Calculated properties

crystal  symmetry  system  theory  remark  result
In₃AlN₃As  P3m1  neutral point defect As_In (site 2 of 3), 32-atom supercell  HSE06  -  average DOS within approximately ±0.4 eV of the Fermi level 0.054 states/eV per atom
Ti₂WMoTe₈  P-6m2  neutral point defect V_Mo, 48-atom simulation cell, with respect to the elemental phases  HSE06  doubtful: it includes the strain energy of another functional's geometry  defect formation enthalpy ΔHf 3.76 eV
TiW₇  P4/mmm  vanadium substituting for titanium, 1 of 4 replaced  PBEsol+DMFT  -  maximum PM-phase persistent d-shell moment 0.074 μB; maximum short-time (τ = 0) d-shell moment 1.778 μB
Zr₃C₂  R-3m  -  r²SCAN  -  average DOS within approximately ±0.2 eV of the Fermi level 0.424 states/eV per atom
Co₂AuAgSn₄  C2/m  -  HSE06  -  ΔEf 0.11 eV/atom
MgNi₃F₈  R-3m  two-dimensional crystal, layer number N = 1  r²SCAN+rVV10  -  ionisation energy 7.94 eV
Sr2InSn  P21/m  Hf substituting for Sr (next to 4 In and 3 Sn), 1 in 16  HSE06  -  average DOS within approximately ±0.4 eV of the Fermi level 0.353 states/eV per atom
IrRu₈  I4/mmm  -  HSE06  -  average DOS within approximately ±0.4 eV of the Fermi level 0.814 states/eV per atom